compound; case; functional; remark; NN distance around Rh [Å]
added Rh atom in a-La2O3; charge state -1, averaged over the lowest-energy site in each cell; r2SCAN; "this method missed its lab check; a learned potential made the glass"; 2.08